Calculated properties

Calculations on a Zn atom (bonded to 4 O at 1.93 to 2.02 Å) in amorphous In-Ga-Zn oxide (In:Ga:Zn = 2:1:2) (defect-free, quenched sample 6) with LAK on r²SCAN geometries (remark: such values missed their lab check; a learned potential made the glass) yield a QCC C_Q for Zn-67 of 16.8 MHz. With PBEsol ΔSCF on r²SCAN+rVV10 geometries, we obtain for an N atom (bonded to 2 H and C, and to Al of the surface) of intact adsorbed MeNH2 on Al2O3(0001) (α phase, clean surface) (adsorption density 0.73 nm⁻²) (remark: not checked against measurements) a core-level N 1s binding-energy shift (relative to N bonded to 2 H and C in gaseous MeNH2) of 1.63 eV.